| Compound | System | Theory | Remark | Result |
|---|---|---|---|---|
| monoclinic hafnium oxide | In dopant on a Hf site adjacent to a S dopant on an O site (InHf–SO), q = 0, S = 1/2, 3-fold coordinated O site with a mean Hf–O distance of 2.08 Å, approximate C1 symmetry | PBEsol on HSE06 geometries | this charge is never the stable one | net spin magnetization summed over all Hf sites 0.03 electrons; net spin magnetization summed over all In sites 0.01 electrons; net spin magnetization summed over all O sites 0.52 electrons; net spin magnetization summed over all S sites 0.44 electrons |
| a-SiO2 (4.1 OH/nm²) | Ta atom (in C6H18N3Ta; bonded to 3 N, and to 2 O of the surface) of the adsorbed product of the step O-H* + O-Ta(NMe2)4* → (O)2Ta(NMe2)3* + HNMe2 (earlier: Ta(NMe2)5 binds at O-H and loses NMe2 as HNMe2), adsorbed at a surface density of 0.69 × 10¹⁴ per cm² | PBEsol ΔSCF on r²SCAN+rVV10 geometries | its lab check passed, but had no case like this; one small patch, and a learned potential made the glass; the surface is metastable, as it has a lower form; its calibration, in a metal, may not carry over; the product may have lower forms; less sure for a transition metal in a compound | binding energy E_b of the tantalum 4f7/2 level with respect to the vacuum level of the surface without adsorbates (calibrated to one measured line) 30.03 eV |